formula; symmetry; theory; result
monoclinic ordered Ba0.5Ca0.5As6; Pm; PET-OMat-S (machine-learned potential); lowest optical phonon at the zone centre (negative if imaginary) -29.29 cm⁻¹
rhombohedral Cd5PbTe6; R3; HSE06 hybrid DFT; volume 37 Å³ per atom
CaGeIn4O8; R3m; SevenNet-0 (machine-learned potential); "shear modulus (Hill average) 26.19 GPa; Young's modulus (Hill average) 71.76 GPa; elastic constant C11 166.4 GPa; elastic constant C12 95.12 GPa; elastic constant C13 62.25 GPa; elastic constant C33 100.7 GPa"
KH2I; Pmmn; DFT (PBEsol); volume 31 Å³ per atom